tetragonal (P42/nmc) ZrO2 doped with Sc on 6.25% of the cation sites, with compensating vacancies on 1.56% and uncompensated vacancies on 3.12% of the O sites, unstressed, disorder represented by a single Zr30Sc2O61 quasirandom cell
functional: GGA-PBEsol
remark: the same calculation in r2SCAN+rVV10 missed its lab check
relative energy with respect to the ferroelectric Pca2_1 phase: 1.4 meV per formula unit